First-principles data

When Co₄Ni₃Pt₂Cu (Cm) is calculated with PBEsol, the mean nearest-neighbour (NN) distance of nickel for a coordination number of 12 is 2.550 Å and the mean nearest-neighbour (NN) distance of platinum for a coordination number of 12 is 2.569 Å.
We ran r²SCAN on Fe₂NiPt₄In (Fmmm) and found that its mean nearest-neighbour (NN) distance of nickel for a coordination number of 12 is 2.748 Å.
We ran r²SCAN on VCo₂Ni₃ (Cm) (remark: doubtful) and found that its mean nearest-neighbour (NN) distance of nickel for a coordination number of 12 is 2.490 Å and its mean nearest-neighbour (NN) distance of cobalt for a coordination number of 12 is 2.491 Å.